Computed values

clean (100)-oriented TiN surface, surface Ti atom (bonded to 5 N, and to O of the adsorbate; 0.1 Å above the adsorbate-free surface's top heavy atom) beside intact adsorbed NO, adsorption density 0.86 nm⁻²; PBEsol ΔSCF on r2SCAN+rVV10 geometries (remark: its lab check passed, but had no case like this; its calibration, in a metal, may not carry over); binding energy of the Ti 2p3/2 photoemission line (zero at the Fermi level, calibrated using one measured line) 455.18 eV
bare, unpassivated (001) surface of the C54 polymorph of TiSi2, surface Ti atom (bonded to 8 Si, and to O of the adsorbate; level with the adsorbate-free surface's top heavy atom; one of 2 alike) beside intact adsorbed hexafluoroacetylacetone (enol), adsorption density 0.64 nm⁻²; RPBE ΔSCF on r2SCAN+rVV10 geometries (remark: its lab check passed, but had no case like this; the thin slab distorts; the surface is metastable, as it has a lower form; its calibration, in a metal, may not carry over); binding energy of the Ti 2p3/2 photoemission line (zero at the Fermi level, calibrated using one measured line) 453.97 eV